tetragonal KAg3Hg2Ge2S8 (P-4, no. 81) by r2SCAN => theoretical density 5.00 g/cm³, crystal binding energy relative to isolated atoms 3.02 eV atom⁻¹
monoclinic In4Nb3O6 (P2_1/m, no. 11) by r2SCAN+rVV10 => theoretical density 7.18 g/cm³, energy above the convex hull of competing phases 148 meV atom⁻¹, crystal binding energy relative to isolated atoms 5.51 eV atom⁻¹, electronic DOS g(E_F) 0.24 per eV per atom